Simulation summary

crystal, space group, functional, avg. Bader charge (Ag) [e], avg. Bader charge (Mn) [e], avg. Bader charge (F) [e]
AgMnF5, C2/c, r2SCAN+U, 1.12, 2.18, -0.66